Computed values

At the rev-vdW-DF2 level, c-[C(C(CH2)(CH3))CHCHC(CH3)CHCH]* + O* → c-[C(C(CH)(CH3))CHCHC(CH3)CHCH]* + OH* on Ru(10-11) shows a C-H distance in the transition state (breaking bond) of 1.40 Å, a H-O distance in the transition state (forming bond) of 1.37 Å, a magnitude of the transition state's imaginary frequency (rigid slab) of 1510 cm-1, a net Bader charge on the adsorbate in the transition state of -1.32 e and a zero-point correction to the forward barrier of -0.16 eV.